Computed values

formula	symmetry	theory	result
CrZrTiO₆	P4₂nm	r²SCAN+U	net magnetization 0.2 μB per atom
Pd₃Cu₃Zn₂	Pmmm	r2SCAN	Fermi-level DOS projected onto Pd 4d orbitals (per eV per Pd atom) 0.17; Fermi-level DOS projected onto Cu 3d orbitals (per eV per Cu atom) 0.083; Fermi-level DOS projected onto Zn 3d orbitals (per eV per Zn atom) 0.010